First-principles data

Calculations on the (010) surface of CoFe in P21/m (4.0 Å thick film) with PBE yield a magnetization M of 2.31 μB per atom.
Calculations on the (110) surface of zinc-blende ScN (10.3 Å thick film) with PBE yield an ionization potential (IP) of 3.59 eV.
With PBEsol, we obtain for a neutral W vacancy (V_W) in hP12-WB2 in P63/mmc (48-atom cell, B-rich growth conditions) a formation enthalpy of 1.30 eV.
Calculations on the (100) surface of Mn2Sb in P4/nmm (7.7 Å thick film) with PBEsol (remark: not the ground state) yield an electronic density of states near the Fermi level (within about 0.2 eV) of 0.878 states/eV per atom, a degree of spin polarisation around EF of -11.29 % and a max. atomic spin moment ms of 3.345 μB.